Simulation summary

(100) HfTa₆Mo₂ surface (C2/m, No. 12), 9.8 Å slab
functional: HSE06 hybrid DFT
DOS near EF (about ±0.2 eV): 0.784 states/eV per atom

(100) Ta₅Pt surface (C2/m, No. 12), 19.3 Å slab
functional: DFT (PBEsol)
DOS near EF (about ±0.2 eV): 0.919 states/eV per atom

(001) SrIr₄In₆ surface (I-42m, No. 121), 10.0 Å slab
functional: DFT (PBEsol)
DOS near EF (about ±0.2 eV): 0.819 states/eV per atom

CaSc₄Pd₅, (110)-oriented slab, film thickness ~9 Å, plane indexed on the ordered lattice
functional: optB88-vdW
DOS near EF (about ±0.2 eV): 0.635 states/eV per atom

MgScPt (P-62m), (10-10) surface, 6.1 Å film
functional: r2SCAN+SOC
DOS near EF (about ±0.2 eV): 0.697 states/eV per atom

(110) V₄CrCo surface (P4/mmm, No. 123), 8.2 Å slab
functional: r2SCAN meta-GGA
DOS near EF (about ±0.2 eV): 1.186 states/eV per atom

VPd (P4/nmm), (001) surface, 17.8 Å film
functional: optB86b-vdW
DOS near EF (about ±0.2 eV): 1.287 states/eV per atom

TiNbMo (P3m1, No. 156)
functional: OFR2
DOS near EF (about ±0.2 eV): 1.190 states/eV per atom
mean Fermi velocity ⟨vF⟩: 3.184 10⁵ m/s

Au2Sn3 (R-3c), (11-20) surface, 10.9 Å film
functional: HSE06 hybrid DFT
DOS near EF (about ±0.2 eV): 0.399 states/eV per atom

(001) Ti₈C₂N surface (C2/m, No. 12), 9.0 Å slab
functional: AM05
DOS near EF (about ±0.2 eV): 1.194 states/eV per atom

W2PtPd3, (110) film, about 9 Å thick (on the ordered crystal's own axes), with Cu for the outermost Pd
functional: DFT (PBEsol)
DOS near EF (about ±0.2 eV): 0.549 states/eV per atom

CaMgNi2In4 (Amm2), (010) surface, 6.3 Å film
functional: DFT (PBEsol)
DOS near EF (about ±0.2 eV): 0.601 states/eV per atom

(10-11) Ni₃Ge₂ surface (R-3m, No. 166), 8.3 Å slab
functional: HSE06 hybrid DFT
DOS near EF (about ±0.2 eV): 0.380 states/eV per atom

WIr₃, (100)-oriented slab, film thickness ca. 9 Å, {0001} surface in the underlying hexagonal setting
functional: HISS
DOS near EF (about ±0.2 eV): 0.436 states/eV per atom

(11-20) Ta₃WC₃ surface (R3m, No. 160), 6.1 Å slab
functional: HSE06 hybrid DFT
DOS near EF (about ±0.2 eV): 0.468 states/eV per atom

BaAuO2 (R-3m), (11-20) surface, 8.4 Å film
functional: DFT (PBEsol)
DOS near EF (about ±0.2 eV): 1.557 states/eV per atom

alpha-iron disilicide
functional: DFT (PBEsol)
DOS near EF (about ±0.2 eV): 0.393 states/eV per atom
mean Fermi velocity ⟨vF⟩: 2.381 10⁵ m/s

(001) Ag₄Cu surface (C2/c, No. 15), 6.9 Å slab
functional: DFT-LDA
DOS near EF (about ±0.2 eV): 0.326 states/eV per atom

(10-10) La₂PdAl₆ surface (P-3m1, No. 164), 21.0 Å slab
functional: DFT-LDA
DOS near EF (about ±0.2 eV): 0.599 states/eV per atom

(100) ZrAg₂ surface (I4/mmm, No. 139), 7.0 Å slab
functional: r2SCAN+SOC
DOS near EF (about ±0.2 eV): 0.938 states/eV per atom

(11-20) Zr₆AlO surface (R-3, No. 148), 4.2 Å slab
functional: HSE06 hybrid DFT
DOS near EF (about ±0.2 eV): 0.811 states/eV per atom

Y₂Ge₃ (Immm, No. 71)
functional: BEEF-vdW
DOS near EF (about ±0.2 eV): 0.373 states/eV per atom

Zr₆AlAs₂ (P-62m, No. 189)
functional: r2SCAN meta-GGA
DOS near EF (about ±0.2 eV): 0.288 states/eV per atom

(100) Hf₂Ni₂Au surface (P4/mbm, No. 127), 10.4 Å slab
functional: DFT-LDA
DOS near EF (about ±0.2 eV): 0.622 states/eV per atom

ScMnSi (P4/nmm, No. 129)
functional: mBEEF
DOS near EF (about ±0.2 eV): 0.447 states/eV per atom
spin polarisation near the Fermi level: -4.42 %
largest single-site spin moment (m_max): 2.415 μ_B

(100) ScZrTe surface (P4/nmm, No. 129), 12.2 Å slab
functional: mBEEF
DOS near EF (about ±0.2 eV): 0.763 states/eV per atom

Zr4TaN4 (I4/m), (001) surface, 9.2 Å film
functional: DFT (PBEsol)
DOS near EF (about ±0.2 eV): 0.367 states/eV per atom

(100) AuAsTe surface (C2/m, No. 12), 11.9 Å slab
functional: DFT (PBEsol)
remark: doubtful
DOS near EF (about ±0.2 eV): 0.416 states/eV per atom

(110) In₈Sn surface (I4/mmm, No. 139), 20.4 Å slab
functional: MS-B86bl
remark: doubtful
DOS near EF (about ±0.2 eV): 0.449 states/eV per atom

NiAu₈ (I4/mmm, No. 139)
functional: mBEEF
DOS near EF (about ±0.2 eV): 0.373 states/eV per atom

(101) SrCa₅Zn₄ surface (P4/mmm, No. 123), 10.8 Å slab
functional: r2SCAN+rVV10
remark: doubtful
DOS near EF (about ±0.2 eV): 0.862 states/eV per atom

Ba₄MgIn (P4/mmm, No. 123)
functional: HSE06 hybrid DFT
remark: doubtful
DOS near EF (about ±0.2 eV): 0.657 states/eV per atom